First-principles data

Formula & Functional & Bond strength as the dissociation enthalpy at T = 298 K [kJ/mol] \\
\hline
gas-phase reaction SiCl2(NMe2)2 → SiCl(NMe2)2 + Cl & ωB97M(2)//PBE0-D3(BJ) & 482.7 \\